formula; space group; case; method; remark; ω_max(Γ) [cm^-1]
CsKBr2; R-3m, rhombohedral; at 3 GPa; PBEsol; without LO-TO splitting; 151